Cs₅IO₆ [C2/m, #12] by r²SCAN -> electron mass (along [101]) 0.44 m_e, electron mass (at 2° from [10−1]) 0.47 m_e, electron mass (along b) 0.54 m_e
Al₂MgGeN₄ [I4̄2m, #121] by r²SCAN -> electron mass (in the ab plane) 0.29 m_e, electron mass (along c) 0.52 m_e
GaPb₂LiCl₆ [R3, #146] by r2SCAN+rVV10 -> electron mass (in the ab plane) 1.8 m_e, electron mass (along c) 2.0 m_e
ScBi₂Cs₃S₆ [C2/m, #12] by r2SCAN+rVV10 -> electron mass (at 2° from a) 0.38 m_e, electron mass (along b) 0.42 m_e, electron mass (at 2° from the normal to the ab plane) 3.5 m_e